First-principles data

Compound	System	Method	∠(I–Si–I)_max [deg]
gaseous SiMeI3⁻	doublet, anion of: triiodo(methyl)silane	ωB97X-D3(BJ)	143